Simulation summary

We ran DD-r²SCAN on Te substituting for O in monoclinic HfO2 (P21/c) (on the O site with 4 Hf neighbours at a mean 2.20 Å, net spin 0 μB at charge +6 and 1 μB at charge +5) (remark: it has rearranged away from the named sites; one charge is never the lowest (negative U); an unsure charge correction; such values missed their lab check) and found that its vertical photoluminescence energy for electron capture at charge +6 is 2.61 eV.